{"formula": "PdI2Br", "sg": "C2/m", "xc": "r2SCAN+rVV10", "crystal density [g cm⁻³]": 6.17, "decomposition energy ΔE_d (compound minus competing phases) [meV atom⁻¹]": 1, "energy of cohesion [eV/atom]": 2.46}
{"formula": "CsYTe4", "sg": "P4/nbm, tetragonal", "xc": "r2SCAN+rVV10", "crystal density [g cm⁻³]": 5.50, "decomposition energy ΔE_d (compound minus competing phases) [meV atom⁻¹]": -14, "energy of cohesion [eV/atom]": 3.66}
{"formula": "SrLa2H8", "sg": "I4/mmm, tetragonal", "xc": "a fit to the RPA's screening (on r2SCAN's bands)", "inverse screening length [Å⁻¹]": 1.27}
{"formula": "stannite Cu2CoSiS4", "xc": "HSE06", "theoretical minimum direct energy gap [eV]": 2.29}
{"formula": "FeCoSi", "sg": "P-3m1, trigonal", "xc": "PBE", "crystal density [g cm⁻³]": 7.22, "decomposition energy ΔE_d (compound minus competing phases) [meV atom⁻¹]": 49, "energy of cohesion [eV/atom]": 5.23, "total density of states (TDOS) at E_F [per eV per atom]": 0.45}
{"formula": "Rb2Au7As4", "sg": "C2", "xc": "PBE", "formation energy from the elements [eV/atom]": -0.2}
{"formula": "KNd2NiO5", "sg": "Immm, orthorhombic", "xc": "r2SCAN+U", "formation energy from the elements [eV/atom]": -2.6}
{"formula": "LuZrSn4", "sg": "I41md", "xc": "r²SCAN", "net magnetization [Bohr magnetons per atom]": 0.0}
{"formula": "La3NbO6", "sg": "R-3c, rhombohedral", "xc": "PBE", "crystal density [g cm⁻³]": 7.08, "decomposition energy ΔE_d (compound minus competing phases) [meV atom⁻¹]": 225, "energy of cohesion [eV/atom]": 6.82, "total density of states (TDOS) at E_F [per eV per atom]": 0.26}
{"formula": "MnVO(PO4)", "sg": "P-1, triclinic", "xc": "r2SCAN+U", "largest local moment [Bohr magnetons]": 4.03, "saturation magnetisation μ_0M_s [T]": 0.00, "min(E_non-FM) − E_FM [meV per magnetic atom]": -3}
{"formula": "W3NiB3", "sg": "Cmcm", "xc": "r²SCAN", "crystal density [g cm⁻³]": 14.85, "energy of cohesion [eV/atom]": 7.17, "total density of states (TDOS) at E_F [per eV per atom]": 0.281}
{"formula": "c-BAs", "xc": "DD-r2SCANH with spin-orbit coupling", "theoretical electronic band gap [eV]": 1.8, "expt.": "band gap 1.82 eV (zincblende)"}
{"formula": "NbNiB", "sg": "P-62m, hexagonal", "xc": "r²SCAN", "net magnetization [Bohr magnetons per atom]": 0.0}
{"formula": "W2Be10C7", "sg": "R3m, rhombohedral", "xc": "r2SCAN+rVV10", "theoretical electronic band gap [eV]": 0.0}
{"formula": "Ni3SeS", "sg": "R3", "xc": "PBE", "rigidity modulus [GPa]": 51, "elastic modulus [GPa]": 132}
{"formula": "RbAg2VS4", "sg": "I-42m, tetragonal", "xc": "r²SCAN", "formation energy from the elements [eV/atom]": -0.8}
{"formula": "ThHfSe4", "sg": "P2/m, monoclinic", "xc": "HSE06", "theoretical electronic band gap [eV]": 1.7}
{"formula": "scheelite-type LiBiF4", "xc": "r2SCAN+U", "formation energy from the elements [eV/atom]": -2.8}
{"formula": "NaSr2RhO6", "sg": "P2_1/c, monoclinic", "xc": "PBEsol", "crystal density [g cm⁻³]": 5.02, "total density of states (TDOS) at E_F [per eV per atom]": 0.74}
{"formula": "BaSrPdO3", "sg": "Imm2, orthorhombic", "xc": "r²SCAN", "net magnetization [Bohr magnetons per atom]": 0.0}
{"formula": "PdSnS2", "sg": "C2/c", "xc": "HSE06", "theoretical minimum direct energy gap [eV]": 0.35}
{"formula": "RbSbSe2", "sg": "P2_1/c, monoclinic", "xc": "r2SCAN+rVV10", "crystal density [g cm⁻³]": 4.62, "decomposition energy ΔE_d (compound minus competing phases) [meV atom⁻¹]": 22, "energy of cohesion [eV/atom]": 3.05}
{"formula": "Cu2ZnTiS4", "sg": "P-42m, tetragonal", "xc": "HSE06", "mean atomic volume [A^3/atom]": 22}
{"formula": "B-type Sc2O3", "sg": "C2/m, monoclinic", "xc": "r²SCAN", "formation energy from the elements [eV/atom]": -3.8, "expt.": "Sc2O3 (C-type (bcc), Ia-3): formation enthalpy -1909 kJ/mol (298.15 K)"}